Calculated properties

| Compound | System | Theory | Transmission coefficient κ (Eckart tunneling, highest TS, 100 °C) | Transmission coefficient κ (Eckart tunneling, highest TS, 200 °C) | Transmission coefficient κ (Eckart tunneling, highest TS, 300 °C) | Transmission coefficient κ (Eckart tunneling, highest TS, 400 °C) |
|---|---|---|---|---|---|---|
| gas-phase reaction Ti(CH3CH(CH3)O)4 + HCl → Ti(CH3CH(CH3)O)3Cl + CH3CH(CH3)OH | - | ωB97M-V//ωB97X-D3(BJ) | 1 | 1 | 1 | 1 |
| the gas-phase reaction MoH2Cp2 + SiF(OSiH3)3 → MoH2CpF + Si(OSiH3)3(cyclo[CHCHCHCHCH]) | second reactant: a molecular model of a fluoride; surface modeled: silica | ωB97M-V//ωB97X-D3(BJ) | 1 | 1 | 1 | 1 |
| gas-phase abstraction Cu(P(CH3)3)(acac) + CH3 → Cu(CH3C(O)CHC(CH2)O)(P(CH3)3) + CH4 | acac: acetylacetonate | ωB97M-V//ωB97X-D3(BJ) | 8.1 | 3.4 | 2.2 | 1.8 |
| reaction of SiHCl2F with HF to form SiHClF2 and HCl in the gas phase | - | ωB97M-V//ωB97X-D3(BJ) | 1.1 | 1 | 1 | 1 |
| MoO2(CH3)Br + Al(CH3)3 → MoO2(CH3)2 + Al(CH3)2Br (gas-phase ligand exchange) | - | ωB97M-V//ωB97X-D3(BJ) | 1 | 1 | 1 | 1 |
| gas-phase protolysis Pt(CH3)2Cp(OH) + H2O → Pt(CH3)Cp(OH)2 + CH4 | - | ωB97M-V//ωB97X-D3(BJ) | 2.2 | 1.6 | 1.4 | 1.3 |
| SnCl4 + SiF4 → SnCl3F + SiClF3 (gas-phase ligand exchange) | - | ωB97M-V//ωB97X-D3(BJ) | 1 | 1 | 1 | 1 |
| gas-phase abstraction from Nb(CH3)3Cl2 by atomic chlorine to form Nb(CH2)(CH3)2Cl2 and HCl | - | ωB97M-V//ωB97X-D3(BJ) | 1 | 1 | 1 | 1 |
| the gas-phase protolysis SiF(CH3)3 + HF → SiF2(CH3)2 + CH4 | - | ωB97M-V//ωB97X-D3(BJ) | 1.7 | 1.4 | 1.2 | 1.2 |
| Rh(C2H4)2Cp + PH3 → Rh(C2H4)2(PH2) + CpH (gas phase) | - | ωB97M-V//ωB97X-D3(BJ) | 2.4 | 1.7 | 1.4 | 1.3 |
| gas-phase abstraction from Al(C2H5)3 by atomic fluorine to form Al(CH3CH)(C2H5)2 and HF | - | ωB97M-V//ωB97X-D3(BJ) | 1 | 1 | 1 | 1 |
| the gas-phase ligand exchange SiHCl(CH3)2 + BH3 → SiH2ClCH3 + BH2CH3 | - | ωB97M-V//ωB97X-D3(BJ) | 1 | 1 | 1 | 1 |